Calculated properties

## orthorhombic strontium stannate [Pnma, no. 62], (100) slab, 8.7 Å film
rigid-ion Morse (force field) results
surface energy σ: 1.7 J/m^2

## D03 Mg3La, (110) slab, 7.9 Å film
r²SCAN results
remark: doubtful: it includes the strain energy of another functional's geometry
surface energy σ: 0.9 J/m^2

## rhombohedral GeSb2Te4 (GST124) [R-3m, no. 166], (10-11) slab, 11.0 Å film
WC results
remark: doubtful: it includes the strain energy of another functional's geometry
surface energy σ: 0.4 J/m^2

## monoclinic zirconium dioxide [P2_1/c, no. 14], (010) slab, 10.5 Å film
GGA-PBE results
surface energy σ: 2.2 J/m^2
expt.: ZrO2 (monoclinic, P21/c): mean surface energy 2.9 J/m² (surface enthalpy, hydrated surface, averaged over facets, calorimetry on nanoparticles)

## rhombohedral YTeF [R-3m, no. 166], (11-20) slab, 8.2 Å film
GGA-PBEsol results
surface energy σ: 0.5 J/m^2

## rhombohedral PbSnSeTe [R3m, no. 160], (11-20) slab, 4.5 Å film
LDA results
remark: doubtful: it includes the strain energy of another functional's geometry
surface energy σ: 0.4 J/m^2

## beta-Sn3N4 [P63/m], (0001) surface, 5.2 Å film
PBE+D3(BJ) results
remark: doubtful: it includes the strain energy of another functional's geometry
surface energy σ: 1.6 J/m^2

## tetragonal CoNiCu [I4mm, no. 107], (110) slab, 3.5 Å film
r²SCAN results
remark: doubtful: it includes the strain energy of another functional's geometry
surface energy σ: 2.2 J/m^2

## Ta3Ga2 [P4/mbm], (100) surface, 10.3 Å film
GGA-PBE results
remark: doubtful: it includes the strain energy of another functional's geometry
surface energy σ: 2.6 J/m^2

## rhombohedral Ti3O2 [R-3c, no. 167], (10-11) slab, 8.4 Å film
MACE-MPA-0 (machine-learned potential) results
surface energy σ: 1.7 J/m^2

## theta-Al2O3 [C2/m], (100) surface, 17.2 Å film
MACE-MPA-0 (machine-learned potential) results
surface energy σ: 0.6 J/m^2
expt.: Al2O3 (phase not stated): mean surface energy 0.905 J/m² (face)

## ZnP2 [P41212], (001) surface, 9.2 Å film
PET-OMat-S (machine-learned potential) results
surface energy σ: 0.5 J/m^2